DFT results

Q: What does r2SCAN give for InAu2Ho2 in P4/mbm, No. 127?
A: The first (lowest) plasmon energy is 11.65 eV.

Task: estimate the r2SCAN+rVV10 with HSE06 band edges result for a MgF2(100) (P42/mnm)/C(110) (Fd-3m) heterostructure.
Answer: valence-band edge of MgF2 above that of C -4.55 eV and conduction-band edge of MgF2 above that of C -0.22 eV